Simulation summary

Task: estimate the LAK ΔSCF on r2SCAN geometries result for a random atom in amorphous InGaZnO$_4$ quenched at 270 K/ps (defects: none) (remark: not checked against measurements; a learned potential made the glass).
Answer: core-level O 1s binding-energy shift (relative to its element's mean in the defect-free film, mean over the 8 sites where it's bonded to 2 In and 1 Ga) -0.05 eV, core-level O 1s binding-energy shift (relative to its element's mean in the defect-free film, mean over the 3 sites where it's bonded to 2 In, 1 Ga and 1 Zn) 0.22 eV, core-level O 1s binding-energy shift (relative to its element's mean in the defect-free film, mean over the 3 sites where it's bonded to 2 In and 2 Zn) 0.27 eV, core-level O 1s binding-energy shift (relative to its element's mean in the defect-free film, mean over the 5 sites where it's bonded to 3 In and 1 Zn) -0.09 eV, core-level O 1s binding-energy shift (relative to its element's mean in the defect-free film, mean over the 5 sites where it's bonded to 1 In and 2 Ga) 0.45 eV and core-level O 1s binding-energy shift (relative to its element's mean in the defect-free film, mean over the 6 sites where it's bonded to 1 In, 1 Ga and 1 Zn) -0.04 eV